HSE06 run on Y3AuAl3Si2 (P-62m) (remark: without LO-TO splitting) finished: top zone-centre optical mode = 312 cm^-1
r²SCAN run on pyrochlore Lu2V2O7 (#227), pressurized to 9 GPa (remark: without LO-TO splitting) finished: top zone-centre optical mode = 766 cm^-1
LDA run on In2TeSe (#187) (remark: without LO-TO splitting) finished: top zone-centre optical mode = 214 cm^-1
HISS run on CrCoPt2 (#123) (remark: doubtful: the cell isn't fully relaxed; without LO-TO splitting) finished: top zone-centre optical mode = 242 cm^-1
PBEsol run on CsBeSb (#187) (remark: without LO-TO splitting) finished: top zone-centre optical mode = 487 cm^-1
r²SCAN run on Ta2V3Co (#166) (remark: without LO-TO splitting) finished: top zone-centre optical mode = 383 cm^-1
PBEsol run on Hf3NbC4 (Pmmm) (remark: without LO-TO splitting) finished: top zone-centre optical mode = 680 cm^-1
PBEsol run on MnB2 (#194) (remark: without LO-TO splitting) finished: top zone-centre optical mode = 1022 cm^-1
PBEsol run on Cd3ZnSe2Te2 (#156) (remark: without LO-TO splitting) finished: top zone-centre optical mode = 192 cm^-1
r²SCAN run on L12 Ni3Co (#221) (remark: without LO-TO splitting) finished: top zone-centre optical mode = 292 cm^-1
PBEsol run on HfNb2N (#129) (remark: without LO-TO splitting) finished: top zone-centre optical mode = 558 cm^-1
PBEsol run on Na2AgCl3 (#71), (001) biaxial strain, ε = +2% (remark: without LO-TO splitting) finished: top zone-centre optical mode = 176 cm^-1
MACE-MPA-0 (machine-learned potential) run on Ca2SnSe2S (#44) (remark: without LO-TO splitting) finished: top zone-centre optical mode = 196 cm^-1
PBEsol run on FeSeS (#31), shear strain of +2.25% between the [010] and [001] directions (remark: without LO-TO splitting) finished: top zone-centre optical mode = 430 cm^-1
PBEsol run on K4Ta3NbO12 (Im-3m) (remark: without LO-TO splitting) finished: top zone-centre optical mode = 880 cm^-1
LDA run on YSbOS2 (P4/nmm) (remark: without LO-TO splitting) finished: top zone-centre optical mode = 549 cm^-1
r²SCAN run on MnAlTe (#216), lattice fixed to that of MnRhTe (remark: without LO-TO splitting) finished: top zone-centre optical mode = 256 cm^-1
HSE06 run on Y3Cu3SiGe2 (#189) (remark: without LO-TO splitting) finished: top zone-centre optical mode = 270 cm^-1
r²SCAN run on Cd8S6TeSe (#6) (remark: without LO-TO splitting) finished: top zone-centre optical mode = 286 cm^-1
HSEsol run on Pd7Sb (#225) (remark: without LO-TO splitting) finished: top zone-centre optical mode = 234 cm^-1
r²SCAN run on Au2CrO2 (#164), (0001) biaxial strain, ε = +0.5% (remark: without LO-TO splitting) finished: top zone-centre optical mode = 574 cm^-1
MACE-MPA-0 (machine-learned potential) run on MnLi5 (#65), lattice fixed to that of MnPt5 (remark: without LO-TO splitting) finished: top zone-centre optical mode = 412 cm^-1
GFN1-xTB (tight binding) run on SnGe6C (#156) (remark: without LO-TO splitting) finished: top zone-centre optical mode = 510 cm^-1
CAM-B3LYP run on RbSrH2F (#123), lattice fixed to that of RbCaH2F (remark: without LO-TO splitting) finished: top zone-centre optical mode = 1428 cm^-1